r2SCAN with semicore states run on amorphous-phase In2O3, O atom (bonded to 4 In at 2.12 to 2.26 Å), pristine, quenched model 4 (remark: such values missed their lab check; a learned potential made the glass) finished: ¹⁷O QCC (C_Q) = 1.50 MHz
LAK on r2SCAN geometries run on melt-quenched amorphous InGaZnO4 (quench rate 3 K/ps), O atom (bonded to 1 In, 1 Ga and 1 Zn; 2.79 Å from the defect) at an O vacancy holding one H (charge +1; as H on metal; the missing O was bonded to 1 In, 1 Ga and 2 Zn; nearest metals Zn at 1.7 Å, Zn at 1.8 Å, Ga at 2.1 Å, In at 3.0 Å and Zn at 3.2 Å) (remark: such values missed their lab check; a learned potential made the glass; includes a lasting rearrangement of the glass; the sign means little, as η is near 1) finished: ¹⁷O QCC (C_Q) = -5.12 MHz
HSE06 on r2SCAN geometries run on amorphous 2:2:1 indium-gallium-zinc oxide, O atom (bonded to 2 Ga and 1 Zn; 2.37 Å from the defect) at interstitial H (charge +1; as a hydroxyl; nearest metals Ga at 2.5 Å, In at 2.7 Å, Ga at 2.8 Å, Zn at 2.8 Å and In at 2.9 Å) (remark: such values missed their lab check; a learned potential made the glass) finished: ¹⁷O QCC (C_Q) = 5.15 MHz
HSE06 on r2SCAN geometries run on amorphous 3:1:1 indium-gallium-zinc oxide, O atom (bonded to 2 In and 2 Zn; 2.58 Å from the defect) at an O vacancy (charge +2; the missing O was bonded to 2 In and 2 Zn; nearest metals Zn at 2.2 Å, In at 2.4 Å, In at 2.5 Å, Zn at 2.7 Å and Ga at 3.4 Å) (remark: such values missed their lab check; a learned potential made the glass) finished: ¹⁷O QCC (C_Q) = 1.98 MHz
LAK on r2SCAN geometries run on amorphous 4:2:3 indium-gallium-zinc oxide, O atom (bonded to 1 In, 1 Ga and 2 Zn at 1.85 to 2.28 Å), pristine, quenched model 5 (remark: such values missed their lab check; a learned potential made the glass) finished: ¹⁷O QCC (C_Q) = 2.64 MHz
HSE06 on r2SCAN geometries run on amorphous In-Ga mixed oxide with a molar In-to-Ga ratio of 1:1, O atom (bonded to 4 In; to 3 In without the defect; 2.75 Å from the defect) at interstitial H (charge +1; as a hydroxyl; nearest metals In at 2.7 Å, Ga at 2.7 Å, In at 2.7 Å, Ga at 2.8 Å and In at 2.9 Å) (remark: such values missed their lab check; a learned potential made the glass; includes a lasting rearrangement of the glass) finished: ¹⁷O QCC (C_Q) = 0.91 MHz
LAK on r2SCAN geometries run on amorphous 2:1:1 indium-gallium-zinc oxide, O atom (bonded to 4 In; 3.17 Å from the defect) at interstitial H (charge +1; as a hydroxyl; nearest metals Zn at 2.4 Å, Ga at 2.5 Å, In at 2.6 Å, In at 2.7 Å and In at 2.7 Å) (remark: such values missed their lab check; a learned potential made the glass) finished: ¹⁷O QCC (C_Q) = -1.42 MHz
HSE06 on r2SCAN geometries run on amorphous In-Ga mixed oxide with a molar In-to-Ga ratio of 2:1, O atom (bonded to 2 In and 1 Ga; to 3 In and 1 Ga without the defect; 3.06 Å from the defect) at an O vacancy holding one H (charge -1; as H on metal; the missing O was bonded to 2 In and 1 Ga; nearest metals In at 1.4 Å, In at 1.9 Å, Ga at 2.2 Å, In at 3.4 Å and In at 3.4 Å) (remark: such values missed their lab check; a learned potential made the glass; metals trap two of the electrons, and in HSE06 such forms are almost never as stable as charge +1; the sign means little, as η is near 1) finished: ¹⁷O QCC (C_Q) = 4.97 MHz
DFT-r2SCAN run on amorphous-phase Ga2O3, O atom (bonded to 3 Ga at 1.85 to 2.01 Å) (the lower in coupling of 2 such), pristine, quenched model 4 (remark: such values missed their lab check; a learned potential made the glass) finished: ¹⁷O QCC (C_Q) = -2.99 MHz, η (EFG) = 0.83
DFT-r2SCAN run on amorphous 1:1:4 indium-gallium-zinc oxide, O atom (bonded to 1 Ga and 3 Zn; 2.94 Å from the defect) at an O vacancy holding two H (charge +2; as one H on metal and a hydroxyl; the missing O was bonded to 2 Ga and 1 Zn; nearest metals Ga at 1.8 Å, Zn at 1.9 Å, Ga at 2.0 Å, Ga at 3.2 Å and Ga at 3.4 Å) (remark: such values missed their lab check; a learned potential made the glass) finished: ¹⁷O QCC (C_Q) = -3.13 MHz, η (EFG) = 0.23
LAK on r2SCAN geometries run on amorphous 3:1:2 indium-gallium-zinc oxide, O atom (bonded to 1 In and 2 Ga; to 1 In and 3 Ga without the defect; 2.14 Å from the defect) at an O vacancy holding two H (charge +2; as one H on metal and a hydroxyl; the missing O was bonded to 2 In and 1 Ga; nearest metals In at 2.1 Å, In at 2.4 Å, Ga at 2.4 Å, Ga at 3.2 Å and Zn at 3.5 Å) (remark: such values missed their lab check; a learned potential made the glass) finished: ¹⁷O QCC (C_Q) = 3.34 MHz
LAK on r2SCAN geometries run on amorphous 1:2:1 indium-gallium-zinc oxide, O atom (bonded to 2 Ga and 1 Zn at 1.84 to 1.98 Å), pristine, quenched model 4 (remark: such values missed their lab check; a learned potential made the glass) finished: ¹⁷O QCC (C_Q) = 5.00 MHz
HSE06 on r2SCAN geometries run on amorphous 1:3:6 indium-gallium-zinc oxide, O atom (bonded to 1 Ga and 2 Zn at 1.80 to 1.88 Å), pristine, quenched model 3 (remark: such values missed their lab check; a learned potential made the glass) finished: ¹⁷O QCC (C_Q) = 5.15 MHz
DFT-r2SCAN run on amorphous 1:1:2 indium-gallium-zinc oxide, O atom (bonded to 2 In and 1 Ga at 1.85 to 2.20 Å), pristine, quenched model 1 (remark: such values missed their lab check; a learned potential made the glass) finished: ¹⁷O QCC (C_Q) = 4.10 MHz, η (EFG) = 0.35
LAK on r2SCAN geometries run on amorphous In-Ga-Zn oxide (In:Ga:Zn = 2:1:3), O atom (bonded to 2 In and 1 Zn; to 3 In and 1 Zn without the defect; 2.77 Å from the defect) at an O vacancy holding one H (charge +1; as H on metal; the missing O was bonded to 1 In, 2 Ga and 1 Zn; nearest metals Ga at 1.8 Å, Zn at 2.0 Å, Ga at 2.3 Å, In at 2.6 Å and In at 3.3 Å) (remark: such values missed their lab check; a learned potential made the glass) finished: ¹⁷O QCC (C_Q) = 3.39 MHz
LAK on r2SCAN geometries run on amorphous 3:2:1 indium-gallium-zinc oxide, O atom (bonded to 3 In and 1 Ga; 3.30 Å from the defect) at interstitial H (charge -1; as a hydroxyl; nearest metals Zn at 2.5 Å, Ga at 2.5 Å, In at 2.7 Å, In at 2.8 Å and Ga at 3.0 Å) (remark: such values missed their lab check; a learned potential made the glass; metals trap two of the electrons, and in HSE06 such forms are almost never as stable as charge +1) finished: ¹⁷O QCC (C_Q) = 2.69 MHz
r2SCAN with semicore states run on amorphous 1:3:2 indium-gallium-zinc oxide, O atom (bonded to 1 In and 3 Zn at 1.99 to 2.11 Å), pristine, quenched model 5 (remark: such values missed their lab check; a learned potential made the glass) finished: ¹⁷O QCC (C_Q) = -2.62 MHz
HSE06 on r2SCAN geometries run on amorphous Ga-Zn oxide (Ga:Zn = 5:1), O atom (bonded to 2 Ga and 1 Zn; 2.77 Å from the defect) at an O vacancy holding two H (charge +2; as one H on metal and a hydroxyl; the missing O was bonded to 2 Ga and 2 Zn; nearest metals Ga at 1.8 Å, Zn at 2.2 Å, Ga at 2.3 Å, Zn at 2.5 Å and Ga at 3.2 Å) (remark: such values missed their lab check; a learned potential made the glass) finished: ¹⁷O QCC (C_Q) = 5.73 MHz
DFT-r2SCAN run on amorphous In-Zn mixed oxide with a molar In-to-Zn ratio of 1:1, O atom (bonded to 3 In at 2.06 to 2.14 Å), pristine, quenched model 2 (remark: such values missed their lab check; a learned potential made the glass) finished: ¹⁷O QCC (C_Q) = 4.87 MHz, η (EFG) = 0.56